DFT results

uncovered (111) face of iridium, surface Ir atom (bonded to 9 Ir, and to 2 C of the adsorbate; 0.2 Å above the adsorbate-free surface's top heavy atom; one of 2 alike) beside the adsorbed product of the step RuCp2 → Ru(C5H5)* + C5H5*, at a coverage of 0.98/nm² by r2SCAN+rVV10 (remark: the product may have lower forms) -> shortest bond length Ir-Ir 2.64 Å, longest bond length Ir-Ir 2.83 Å, shortest bond length Ir-C (to the adsorbate) 2.18 Å, longest bond length Ir-C (to the adsorbate) 2.21 Å